First-principles data

| formula | space group | case | theory | remark | result |
|---|---|---|---|---|---|
| Sr2RhSe3F | Pc | - | r2SCAN meta-GGA | - | magnetic moment per atom 0.0 μ_B/atom |
| Ba3Ru2P4 | I4/mmm | - | r2SCAN meta-GGA | - | ΔH_f -0.8 eV atom⁻¹ |
| CuAl3O5 | Pmn21 | - | r2SCAN meta-GGA | - | cell volume per atom 10 Å3/atom |
| YMgCu4 | Cmmm | (131) surface | r2SCAN meta-GGA | - | E_surf 1.3 J m-2 |
| CrP2O7 | P21 | double counting: following, kelvin: 600 | PBEsol+DMFT at 600 K | - | magnetic-ion contribution to the states at the poorer edge of that gap 73 % |
| BaAgZnO3 | P4/nmm | - | r2SCAN meta-GGA | the magnetic order is undecided | maximum local moment m_max 0.59 μ_B; magnetization 0.12 T; magnitude of the spin polarisation of the Fermi-level density of states 55 %; FM stabilisation energy against the most favourable competing order 1 meV per magnetic atom |
| MoTcBr7 | C2/m | - | r²SCAN+rVV10 | - | calculated electronic band gap 1.2 eV |
| BiFeInTe4 | P-1 | - | r²SCAN+rVV10 | - | calculated electronic band gap 0.1 eV |
| Cr2WSe5 | C2/m | - | r²SCAN+rVV10 | - | cell volume per atom 20 Å3/atom |
| CoPd6Te | Fm-3m | - | r2SCAN meta-GGA | - | cell volume per atom 15 Å3/atom |
| Y2NiSiO6 | C2/m | - | r²SCAN+U | - | crystallographic density D_x 5.80 g/cm3; formation energy ΔE_cp relative to the most competing phases 112 meV atom⁻¹ |
| Ba3Mg2In3 (010) surface | Cmcm | - | r2SCAN meta-GGA | - | E_surf 0.4 J m-2 |
| Y2GeS | I41/amd | - | r²SCAN+rVV10 | - | shear modulus 56 GPa; Young's modulus E 137 GPa |
| CrHfNSe2 | P21/m | - | r²SCAN+rVV10 | - | ΔH_f -1.3 eV atom⁻¹ |
| B6Sb | R-3m | - | the RPA on formation and cohesion (on r²SCAN's orbitals) | - | formation energy in the random phase approximation -0.02 eV atom⁻¹; cohesive energy in the random-phase approximation 5.21 eV atom⁻¹ |
| Mg2ZnP2 | P21/m | - | LAK | - | cell volume per atom 19 Å3/atom |
| PbAu2O3(O2) | P-1 | - | r²SCAN+rVV10 | - | cell volume per atom 14 Å3/atom |
| BaIrGe3 | I4mm | - | r2SCAN meta-GGA | - | calculated electronic band gap 0.0 eV |
| CuMgMnPtSe4 | P-4m2 | - | r2SCAN meta-GGA | - | magnetic moment per atom 0.0 μ_B/atom |
| KGa2Te6Cl9 | P1 | - | r²SCAN+rVV10 | - | crystallographic density D_x 3.51 g/cm3; formation energy ΔE_cp relative to the most competing phases 51 meV atom⁻¹; cohesive energy E_c 2.86 eV atom⁻¹ |
| CuMnAsO4 | Cmcm | start: HSE06 | spin-polarised G0W0 from HSE06 (with r²SCAN+U's spin-orbit coupling added) | - | HSE06+G0W0 band gap with spin-orbit coupling 2.38 eV; conduction-band-edge exchange splitting ΔE_ex (G₀W₀/HSE06 + SOC) 0.00 eV; energy of the lowest unoccupied d state above the CBM (G0W0 on HSE06, with SOC) 2.79 eV |
| WRe2Os2C2 (20-21) surface | P63/mmc | - | r2SCAN meta-GGA | - | work function 5.1 eV |
| Sc2VON2 | P-3m1 | - | r2SCAN meta-GGA | the magnetic order is undecided | maximum local moment m_max 1.62 μ_B; magnetization 0.00 T |
| Ta2RuAu | P4/nmm | - | r2SCAN meta-GGA | - | cell volume per atom 17 Å3/atom |